compound  space group  system  functional  remark  result
ScNb2Al  P4/mmm  -  optB88-vdW  doubtful  mean Fermi velocity ⟨v_F⟩ 2.686 10⁵ m/s
hexagonal SrZnAg  P6̄m2, no. 187  cell parameters taken from SrAuAg  optB88-vdW  doubtful  mean Fermi velocity ⟨v_F⟩ 5.676 10⁵ m/s
tetragonal LaYAl₂  P4/mmm, no. 123  -  WC  doubtful  mean Fermi velocity ⟨v_F⟩ 4.402 10⁵ m/s
Pd2PtSn  P4/mmm  -1.5% biaxial strain in the (001) plane  PBEsol  -  mean Fermi velocity ⟨v_F⟩ 2.522 10⁵ m/s; elastic strain energy 6.189 meV per atom; mean in-plane stress σ_∥ (positive = tensile) -4.218 GPa
rhombohedral ordered Sr₀.₅Ca₀.₅F  R3̄m, no. 166  -  optB86b-vdW  doubtful  mean Fermi velocity ⟨v_F⟩ 2.708 10⁵ m/s
tetragonal Zr₂RuZn  P4/mmm, no. 123  -  LDA  doubtful  mean Fermi velocity ⟨v_F⟩ 3.307 10⁵ m/s
cubic MgHfPdIn  F4̄3m, no. 216  -  LDA  doubtful  mean Fermi velocity ⟨v_F⟩ 5.951 10⁵ m/s
orthorhombic TaGa  Cmmm, no. 65  -  LDA  -  mean Fermi velocity ⟨v_F⟩ 5.817 10⁵ m/s
hexagonal HgCu  P6̄m2, no. 187  -  LDA  doubtful  mean Fermi velocity ⟨v_F⟩ 12.25 10⁵ m/s
NbAg  P4/nmm  -  HISS  doubtful  mean Fermi velocity ⟨v_F⟩ 5.462 10⁵ m/s
TiPtNiZn  I-4m2  -2.25% uniaxial strain along [100], other dimensions held  PBEsol  -  mean Fermi velocity ⟨v_F⟩ 1.531 10⁵ m/s; elastic strain energy 4.934 meV per atom; uniaxial stress (tension positive) -5.479 GPa
cubic TaVMoRu  F4̄3m, no. 216  -  LDA  doubtful  mean Fermi velocity ⟨v_F⟩ 3.059 10⁵ m/s
hexagonal Pt₃Al  P6̄m2, no. 187  -  LDA  doubtful  mean Fermi velocity ⟨v_F⟩ 6.523 10⁵ m/s
tetragonal Zr₂AgAl  P4/mmm, no. 123  +1.5% strain along [110], no Poisson relaxation  MS-B86bl  -  mean Fermi velocity ⟨v_F⟩ 3.549 10⁵ m/s; elastic strain energy 1.947 meV per atom; uniaxial stress (tension positive) 2.272 GPa
tetragonal AgSbSn  I4mm, no. 107  -  PBEsol  doubtful  mean Fermi velocity ⟨v_F⟩ 8.793 10⁵ m/s
cubic GaAg₃  Pm3̄m, no. 221  -  rVV10  doubtful  mean Fermi velocity ⟨v_F⟩ 10.69 10⁵ m/s
tetragonal VCu  P4/mmm, no. 123  -  PBEsol  -  mean Fermi velocity ⟨v_F⟩ 3.944 10⁵ m/s
cubic ScAgZnAl  F4̄3m, no. 216  under biaxial strain of +3% in the (001) plane  r2SCAN  -  mean Fermi velocity ⟨v_F⟩ 7.796 10⁵ m/s; elastic strain energy 8.117 meV per atom; mean in-plane stress σ_∥ (positive = tensile) 2.941 GPa
trigonal copper gallium selenide (CuGaSe₂)  P3m1, no. 156  cell parameters taken from CuInSe₂  r2SCAN  doubtful  mean Fermi velocity ⟨v_F⟩ 2.442 10⁵ m/s
monoclinic ZnSi  P2₁/m, no. 11  -  LDA  doubtful  mean Fermi velocity ⟨v_F⟩ 7.734 10⁵ m/s
Ba2GaAl  R3m  +1.5% biaxial strain in the (0001) plane  r2SCAN  doubtful  mean Fermi velocity ⟨v_F⟩ 2.541 10⁵ m/s
tetragonal CaSn₂Sb  P4/mmm, no. 123  under biaxial strain of -4.5% in the (001) plane, other dimensions fixed  HSE06  doubtful  mean Fermi velocity ⟨v_F⟩ 8.477 10⁵ m/s; elastic strain energy 46.24 meV per atom
rhombohedral BaCaAuGa  R3m, no. 160  cell parameters taken from BaCaIrGa  r2SCAN+SOC  doubtful  mean Fermi velocity ⟨v_F⟩ 2.974 10⁵ m/s
cubic PtAg₃  Pm3̄m, no. 221  under 4 GPa pressure  r2SCAN  -  mean Fermi velocity ⟨v_F⟩ 9.432 10⁵ m/s